First-principles data

WMoSe4 (P-6m2), +2% biaxial strain in the (0001) plane by GFN1-xTB (tight binding) (remark: doubtful: it relaxed to a cell whose proportions differ from the given one's by over 8%; without LO-TO splitting) → highest-frequency Γ mode without LO–TO splitting 296 1/cm
monoclinic InGa3Al2N6 (indium gallium aluminum nitride) (Cm), uniaxial ε_[010] = +2%, ε⊥ = 0 by HSE06@PBE → calculated energy gap 2.96 eV
trigonal Ni2PCl (P3m1) by r²SCAN → net magnetization 0.21 μ_B/atom
rhombohedral In3GaS6 (indium gallium sulfide) (R3), uniaxial ε_[11-20] = +1.5%, ε⊥ = 0 by HSE06@PBE (remark: doubtful: the step to a band edge, which was taken from another method's bands, may not hold here) → calculated energy gap 0.89 eV